- Pb3Si5 (space group Pmm2), +1% uniaxial strain along [100], other dimensions held: MACE-MPA-0 (machine-learned potential) energy relative to the unstrained cell 0.576 meV/atom, uniaxial stress, positive in tension 0.665 GPa
- ordered Ge0.5Si0.5O2 (space group Cmmm), uniaxially strained by +1% along [100]: revPBE+D3(BJ) energy relative to the unstrained cell 1.286 meV/atom, uniaxial stress, positive in tension 4.671 GPa
- In2Ga2AlN5 (space group C222_1), uniaxially strained by -0.5% along [010]: GFN1-xTB (tight binding) energy relative to the unstrained cell 0.081 meV/atom, uniaxial stress, positive in tension -0.371 GPa
- HfTiGeSi3 (space group C2), +2.4% biaxial strain in the (001) plane, other dimensions held: PET-MAD-S 1.6 (machine-learned potential) energy relative to the unstrained cell 14.64 meV/atom, mean in-plane stress, positive in tension 5.915 GPa
- Sr3HfTi2O9 (space group P4/mmm), uniaxially strained by -2.4% along [001]: DFT (PBEsol) energy relative to the unstrained cell 8.191 meV/atom, uniaxial stress, positive in tension -8.810 GPa
- silver plumbite (Ag2PbO2) (space group C2/c), biaxial ε∥ = -4.5%, (001) plane: DFT (PBE) energy relative to the unstrained cell 10.98 meV/atom, mean in-plane stress, positive in tension -2.025 GPa
- hexagonal-diamond Ge (space group P63/mmc), +2% uniaxial strain along [11-20]: GFN1-xTB (tight binding) energy relative to the unstrained cell 2.575 meV/atom, uniaxial stress, positive in tension 1.619 GPa
- TiMoSi2 (space group Pmm2), biaxial ε∥ = -1.5%, (001) plane: MACE-MPA-0 (machine-learned potential) (remark: doubtful: it relaxed to a cell whose proportions differ from the given one's by over 8%) energy relative to the unstrained cell 6.255 meV/atom, mean in-plane stress, positive in tension -4.380 GPa